DFT results

ordered Mg0.25Zn0.75O in P3m1, (11-20) face, 8.2 Å film by HSE06@PBE → E_vac − E_VBM 7.34 eV
Hg2Rb in Imma, (100) face, 10.6 Å film by DFT-PBEsol → D(E) averaged from about 0.2 eV below to about 0.2 eV above EF 0.530 states/eV per atom
alpha-PtO2 in P-3m1, sheet, 4 layers by HSE06@PBE → electron affinity (EA) 5.11 eV
tetragonal PbTiO3 in P4mm by DFT-PBEsol → a-axis lattice constant 3.875 Å, crystal density 7.998 g/cm3, mean nearest-neighbour distance 1.999 Å, mean interatomic distance between lead and its 8 nearest neighbouring atoms 2.645 Å [experimental value: a = 3.898, c = 4.151 Å (macedonite), density = 7.82 g/cm³ (macedonite, tetragonal, natural mineral)]
Al3CuCo in P3m1, (11-20) face, 8.1 Å film by DFT (LDA) → D(E) averaged from about 0.2 eV below to about 0.2 eV above EF 0.487 states/eV per atom
zinc-blende ZnSe in F-43m, Li substituting for Zn, 1 in 16 by DFT (LDA) (remark: doubtful: it includes the strain energy of another functional's geometry) → ΔE_sub -0.29 eV
Hf8C5 in R-3m, W_Hf defect (3-fold site), 1 in 16 by DFT (r2SCAN) → D(E) averaged from about 0.4 eV below to about 0.4 eV above EF 0.329 states/eV per atom
W3Ge2Si4 in C2/m, (100) face, 11.8 Å film by DFT-PBE → D(E) averaged from about 0.2 eV below to about 0.2 eV above EF 0.395 states/eV per atom